First-principles data

We ran PBEsol ΔSCF on r2SCAN+rVV10 geometries on an F atom (bonded to 2 Hf of the surface) of reacted F2 (split into 2 × F (on Hf)) on monoclinic HfO2 (-111) surface after fluorination (18.3 × 10¹⁴ F atoms/cm²) (at a coverage of 0.76/nm²) (remark: its lab check passed, but had no case like this; the surface is metastable, as it has a lower form; other products may be lower) and found that its F 1s XPS binding energy referred to the vacuum level of the surface before adsorption and calibrated to a single measured peak is 692.52 eV. We ran RPBE ΔSCF on r2SCAN+rVV10 geometries on an F atom (bonded to Si, and to Mo of the surface; one of 3 alike) of intact adsorbed SiF4 on adsorbate-free Mo(110) (at a coverage of 0.89/nm²) (remark: its lab check passed, but had no case like this; at best metastable, as a reacted form is lower) and found that its F 1s binding energy (referenced to the Fermi level, calibrated to one measured line) is 685.11 eV. We ran PBEsol ΔSCF on r2SCAN+rVV10 geometries on an F atom (bonded to Ti of the surface) of reacted MoF6 (split into F5Mo (on O and Ti) and F (on Ti)) on bare anatase TiO2(101) (coverage 0.86 per nm²) (remark: its lab check passed, but had no case like this; other products may be lower) and found that its F 1s XPS binding energy referred to the vacuum level of the surface before adsorption and calibrated to a single measured peak is 689.43 eV. We ran PBEsol ΔSCF on r2SCAN+rVV10 geometries on an F atom (in C2F3O2; bonded to C; one of 2 alike) of reacted CF3COOH (split into C2F3O2 (on Zr) and H (on O)) on hydroxylated m-ZrO2(-111) slab with 4.5 bridge-bonded OH per nm² of surface (at a coverage of 0.75/nm²) (remark: its lab check passed, but had no case like this; other products may be lower) and found that its F 1s XPS binding energy referred to the vacuum level of the surface before adsorption and calibrated to a single measured peak is 693.45 eV. When a surface F atom (bonded to Al, and to Hf of the adsorbate; 0.2 Å below the adsorbate-free surface's top heavy atom; one of 2 alike) beside intact adsorbed HfCl4 on AlN(0001) with 3/4 ML of F (1 ML = one per top-layer Al atom) (at a coverage of 1.00/nm²) is calculated with HSE06 ΔSCF on r2SCAN+rVV10 geometries (remark: its lab check passed, but had no case like this; the slab has an unscreened polarization field; the slab's own field lowers the top's lines by roughly 0.55 eV against the substrate's; a bond of the surface opens), the F 1s XPS binding energy referred to the vacuum level of the surface before adsorption and calibrated to a single measured peak is 692.43 eV. When an F atom (bonded to C; one of 2 alike) of intact adsorbed CF3COOH on Al2O3(0001) (α phase, clean surface) (at a coverage of 0.73/nm²) is calculated with r2SCAN ΔSCF on r2SCAN+rVV10 geometries (remark: its lab check passed, but had no case like this; at best metastable, as a reacted form is lower; a bond of the surface opens), the F 1s XPS binding energy referred to the vacuum level of the surface before adsorption and calibrated to a single measured peak is 693.74 eV. We ran RPBE ΔSCF on r2SCAN+rVV10 geometries on an F atom (bonded to W, and to Ru of the surface; F-W 2.14 Å, F-surface Ru 2.22 Å) of intact adsorbed WF6 on adsorbate-free Ru(0001) (at a coverage of 0.99/nm²) (remark: its lab check passed, but had no case like this) and found that its F 1s binding energy (referenced to the Fermi level, calibrated to one measured line) is 683.07 eV. When an F atom (bonded to Al of the surface; one of 2 alike) of reacted SF6 (split into F3S (on Ni) and 3 × F (on Al)) on bare (110) face of NiAl (at a coverage of 1.08/nm²) is calculated with PBEsol ΔSCF on r2SCAN+rVV10 geometries (remark: its lab check passed, but had no case like this; other products may be lower), the F 1s binding energy (referenced to the Fermi level, calibrated to one measured line) is 683.55 eV. When an F atom (bonded to Mo; F-Mo 1.84 Å; one of 2 alike) of intact adsorbed MoF6 on adsorbate-free Ir(111) (at a coverage of 0.98/nm²) is calculated with RPBE ΔSCF on r2SCAN+rVV10 geometries (remark: its lab check passed, but had no case like this; partly dissociated, with a bond stretched by over 18%), the F 1s binding energy (referenced to the Fermi level, calibrated to one measured line) is 683.36 eV. When an F atom (in F3S, which has no bond to the surface; bonded to S; one of 3 alike) of reacted SF6 (split into F3S (with no bond to the surface) and 3 × F (on Cu)) on bare Cu(111) (coverage 1.14 per nm²) is calculated with PBEsol ΔSCF on r2SCAN+rVV10 geometries (remark: its lab check passed, but had no case like this; other products may be lower; a charge-transfer final state, so the main line may lie higher), the F 1s binding energy (referenced to the Fermi level, calibrated to one measured line) is 687.32 eV. We ran PBEsol ΔSCF on r2SCAN+rVV10 geometries on an F atom (bonded to Si of the surface; one of 2 alike) of reacted XeF2 (split into Xe (with no bond to the surface) and 2 × F (on Si)) on bare Si(100), with buckled dimers (p(2×2)) (coverage 0.85 per nm²) (remark: its lab check passed, but had no case like this; other products may be lower) and found that its F 1s XPS binding energy referred to the vacuum level of the surface before adsorption and calibrated to a single measured peak is 690.37 eV. When an F atom (bonded to Hf, and to Si of the surface) of intact adsorbed HfF4 on dried a-SiO2 slab with a free OH coverage of 1.4 nm⁻² and strained Si exposed at the surface (at a coverage of 0.69/nm²) is calculated with HSE06 ΔSCF on r2SCAN+rVV10 geometries (remark: its lab check passed, but had no case like this; one small patch, and a learned potential made the glass; the surface is metastable, as it has a lower form; partly dissociated, with a bond stretched by over 18%; at best metastable, as a reacted form is lower), the F 1s XPS binding energy referred to the vacuum level of the surface before adsorption and calibrated to a single measured peak is 692.75 eV. We ran r2SCAN ΔSCF on r2SCAN+rVV10 geometries on an F atom (in C4F5; bonded to C; F-C 1.31 Å; one of 2 alike) of reacted hexafluorobutadiene (split into C4F5 (on N) and F (on Si)) on amorphous Si3N4 with areal densities of 4.3 × 10¹⁴ NH2/cm² and 4.3 × 10¹⁴ NH/cm² (at a coverage of 0.86/nm²) (remark: its lab check passed, but had no case like this; one small patch, and a learned potential made the glass; the surface is metastable, as it has a lower form; other products may be lower) and found that its F 1s XPS binding energy referred to the vacuum level of the surface before adsorption and calibrated to a single measured peak is 692.52 eV. We ran PBEsol ΔSCF on r2SCAN+rVV10 geometries on an F atom (in F3Si; bonded to Si, and to W of the surface; one of 2 alike) of reacted SiF4 (split into F3Si (on W) and F (on W)) on bare W(110) (coverage 0.88 per nm²) (remark: its lab check passed, but had no case like this; other products may be lower) and found that its F 1s binding energy (referenced to the Fermi level, calibrated to one measured line) is 685.78 eV. We ran PBEsol ΔSCF on r2SCAN+rVV10 geometries on an F atom (in F5W; bonded to W; F-W 1.91 Å; one of 3 alike) of reacted WF6 (split into F5W (on Si) and F (on Si)) on bare, unpassivated NiSi(010) (space group No. 62, Pnma setting, b shortest) (at a coverage of 0.89/nm²) (remark: its lab check passed, but had no case like this; the thin slab distorts; the surface is metastable, as it has a lower form; other products may be lower) and found that its F 1s binding energy (referenced to the Fermi level, calibrated to one measured line) is 684.41 eV. When an F atom (bonded to Al and Ru of the surface) of reacted HF (split into F (on Al and Ru) and H (on Ru)) on bare (110) face of RuAl (at a coverage of 1.00/nm²) is calculated with PBEsol ΔSCF on r2SCAN+rVV10 geometries (remark: its lab check passed, but had no case like this; other products may be lower), the F 1s binding energy (referenced to the Fermi level, calibrated to one measured line) is 684.30 eV. We ran r2SCAN ΔSCF on r2SCAN+rVV10 geometries on an F atom (bonded to Ta, and to Rh of the surface; one of 2 alike) of intact adsorbed TaF5 on adsorbate-free Rh(111) (at a coverage of 1.01/nm²) (remark: its lab check passed, but had no case like this) and found that its F 1s binding energy (referenced to the Fermi level, calibrated to one measured line) is 684.09 eV.